{"compound": "Ge1 O6 Si2", "space_group": "C2", "method": "rigid-ion Morse (force field)", "ΔH_mix relative to SiO2 (P3221) and GeO2 (P3221) [meV per atom]": 7.774}